r2SCAN gives Co3Al2 (No. 166) (+1.6% uniaxial strain parallel to [0001]) a net spin moment of 0.7 μB/atom.
PBEsol gives Zr6FeZn5 (No. 71) a net spin moment of 0.0 μB/atom.
PBEsol gives BaLaFeTaO6 (No. 8) (at the lattice parameters of BaLaFeBiO6) a net spin moment of 0.4 μB/atom.
HSE06 predicts that Fe3N2 (I4/mmm) (spins alternating (110) planes) has a net spin moment of 0.0 μB/atom.
PBEsol gives Ti2WMn3 (No. 123) a net spin moment of 0.1 μB/atom.
OFR2 gives V2IrCo (No. 166) (remark: not the ground state; doubtful) a net spin moment of 0.0 μB/atom.
HSE06 predicts that VCu3 (No. 194) (remark: not the ground state) has a net spin moment of 0.8 μB/atom.
As measured, unstrained Fe0.25Ni0.75 (Pm-3m) has a saturation moment per atom of 1.22 μB (single crystal, 300 K, atomically ordered, volume magnetization). OFR2 predicts that Ni3Fe (No. 139) (at the lattice parameters of Ni3Sn) has a net spin moment of 1.2 μB/atom.
r2SCAN predicts that Fe4CoNi15 (No. 123) (at p = 12 GPa) has a net spin moment of 1.2 μB/atom.
MS2 gives CeAu2Si2 (No. 139) a net spin moment of 0.2 μB/atom.
vdW-DF2 gives PdCo2Pt5Ni2 (No. 10) (-2% uniaxial strain parallel to [100]) a net spin moment of 0.7 μB/atom.
PBEsol gives Co2Pt5Ni3 (No. 12) (+1.6% (001) biaxial strain) a net spin moment of 0.8 μB/atom.